DFT results

formula, symmetry, method, result
Hf2PdSi2, C2/m, PBEsol, D(E) averaged from about 0.2 eV below to about 0.2 eV above EF 0.401 states/eV per atom; shear modulus (VRH average) 85.73 GPa; polycrystalline Young's modulus (Hill) 220.8 GPa; polycrystalline Poisson's ratio ν (Hill average) 0.288; longitudinal wave speed cL in a polycrystal 5.215 km/s; S-wave velocity of the polycrystalline material 2.846 km/s
GdVO4 (gadolinium vanadate), I41/a, BEEF-vdW, calculated Eg 2.83 eV